At the r²SCAN+rVV10 level, Cd2ScIn5O10F2 (I212121) shows a crystallographic density Dx of 6.55 g/cc, an E_hull (compound itself excluded from the hull) of 52 meV/atom and a cohesive energy of the solid of 4.67 eV atom⁻¹.
According to r²SCAN, LaCo2Al3 (Cmcm) has a crystallographic density Dx of 5.50 g/cc, an E_hull (compound itself excluded from the hull) of 56 meV/atom, a cohesive energy of the solid of 4.48 eV atom⁻¹ and a DOS at EF of 0.35 per eV per atom.
At the r²SCAN+rVV10 level, LiHgZn2BS5 (P1) shows a crystallographic density Dx of 4.59 g/cc, an E_hull (compound itself excluded from the hull) of 43 meV/atom and a cohesive energy of the solid of 3.49 eV atom⁻¹.
According to r²SCAN, La3YSi4O14 (P1) has a crystallographic density Dx of 4.44 g/cc, an E_hull (compound itself excluded from the hull) of 25 meV/atom and a cohesive energy of the solid of 6.85 eV atom⁻¹.
At the r²SCAN+rVV10 level, calcium metaborate-I shows a crystallographic density Dx of 2.76 g/cc, an E_hull (compound itself excluded from the hull) of 26 meV/atom and a cohesive energy of the solid of 6.69 eV atom⁻¹. Experiment gives it a density of 2.7 g/cm³ (orthorhombic).
At the r²SCAN level, Pa3Si5Se2 (I4/mmm) shows a crystallographic density Dx of 8.31 g/cc, an E_hull (compound itself excluded from the hull) of 45 meV/atom, a cohesive energy of the solid of 5.53 eV atom⁻¹ and a DOS at EF of 0.83 per eV per atom.
According to HSE, Ho2Ti2O7 (Fd-3m) has a crystallographic density Dx of 7.06 g/cc and an E_hull (compound itself excluded from the hull) of 9 meV/atom. Experiment gives it a density of 6940 kg/m³, or 6.94 g/cm³.
At the r²SCAN level, NaGdI4 (P2/c) shows a crystallographic density Dx of 4.48 g/cc, an E_hull (compound itself excluded from the hull) of 5 meV/atom and a cohesive energy of the solid of 3.26 eV atom⁻¹.
At the r²SCANh level, Ti15WO32 (Fmmm) shows a crystallographic density Dx of 4.71 g/cc and an E_hull (compound itself excluded from the hull) of 24 meV/atom.
According to r²SCAN+rVV10, Bi3SbTe2 (C2/c) has a crystallographic density Dx of 8.52 g/cc, an E_hull (compound itself excluded from the hull) of 105 meV/atom, a cohesive energy of the solid of 2.63 eV atom⁻¹ and a DOS at EF of 0.64 per eV per atom.
At the r²SCAN level, Rh2Pt2AlGe3 (Pm) shows a crystallographic density Dx of 11.19 g/cc, a cohesive energy of the solid of 5.34 eV atom⁻¹ and a DOS at EF of 0.28 per eV per atom.
At the r²SCAN level, Ti8C7 (P-3m1) shows a crystallographic density Dx of 4.79 g/cc, an E_hull (compound itself excluded from the hull) of 61 meV/atom, a cohesive energy of the solid of 6.98 eV atom⁻¹ and a DOS at EF of 0.19 per eV per atom.
At the GGA-PBEsol level, Ga3Zr8Si5Te8 (P-4m2) shows a crystallographic density Dx of 7.07 g/cc, an E_hull (compound itself excluded from the hull) of 8 meV/atom and a DOS at EF of 0.28 per eV per atom.
At the r²SCAN+rVV10 level, HgCdTe2 (P42/m) shows a crystallographic density Dx of 6.72 g/cc, an E_hull (compound itself excluded from the hull) of 72 meV/atom and a cohesive energy of the solid of 2.04 eV atom⁻¹.
According to r²SCAN, B2 NiSi (Pm-3m) has a crystallographic density Dx of 6.57 g/cc, a cohesive energy of the solid of 4.90 eV atom⁻¹ and a DOS at EF of 0.212 per eV per atom. Measurements on NiSi (Pnma) find a density of 5.927 g/cm³ (X-ray).
According to r²SCAN, Ca5AlSiSb (Ima2) has a crystallographic density Dx of 2.68 g/cc, an E_hull (compound itself excluded from the hull) of 20 meV/atom, a cohesive energy of the solid of 3.31 eV atom⁻¹ and a DOS at EF of 0.32 per eV per atom.